{"formula": "Bi2WO6", "sg": "C2/m", "xc": "DFT-HSE06", "calculated least direct gap [eV]": 3.33, "calculated band gap with spin-orbit coupling [eV]": 3.07}